{"formula": "Mg3ZnO4", "sg": "C2/m", "case": "-0.8% biaxial strain in the (010) plane", "xc": "DFT (r2SCAN)", "volume per atom [Å^3/atom]": 9}
{"formula": "Ba2CdH6", "sg": "Fm-3m, no. 225", "xc": "DFT-PBEsol", "m_h* (harmonic average over directions) [m0]": 0.303, "Voigt–Reuss–Hill shear modulus [GPa]": 26.73, "Young's modulus (Voigt–Reuss–Hill average) [GPa]": 65.27, "c11 [GPa]": 73.44, "c12 [GPa]": 21.74}
{"formula": "Au2SiBi2", "sg": "P21/m", "xc": "DFT-PBEsol", "calculated energy gap [eV]": 0.0}
{"formula": "SrCu2In2", "sg": "I4/mmm, no. 139", "xc": "DFT (r2SCAN)", "DOS within ~0.2 eV of E_F [states/eV per atom]": 0.467, "direction-averaged ω_p [eV]": 6.144, "unscreened plasma energy in the basal plane [eV]": 6.569, "ħω_p,c [eV]": 5.190, "ρ_0λ averaged over transport directions [10⁻¹⁶ Ω m²]": 11.27, "ρ_0λ within the basal plane [10⁻¹⁶ Ω m²]": 9.799}